We ran r²SCAN+U on Ca$_{2}$TaMoO$_{6}$ (P2$_{1}$/c) and found that its magnetic moment is 0.00 Bohr magnetons per atom.
We ran r2SCAN on Sr$_{3}$ScAu$_{4}$ (Im$\bar{3}$m) and found that its magnetic moment is 0.00 Bohr magnetons per atom.